DFT results

| crystal | symmetry | system | theory | result |
|---|---|---|---|---|
| tetragonal Mo-Ga compound Mo2Ga5 | #127 | - | WC | average DOS within approximately ±0.4 eV of the Fermi level 0.495 states/eV per atom |
| orthorhombic ordered MnGa0.5Al0.5 | #47 | collinear AFM, moments changing sign from one (001) plane to the next | DFT (LDA) | average DOS within approximately ±0.4 eV of the Fermi level 0.927 states/eV per atom; highest spin moment of any atom 2.801 Bohr magnetons |